Calculated properties

| Compound | Theory | Energy from the start [eV] |
|---|---|---|
| Si: the Si(001) surface with 2 O and 4 H added, and 2 Si removed, structure f72c35 | PBEsol | 0.44 |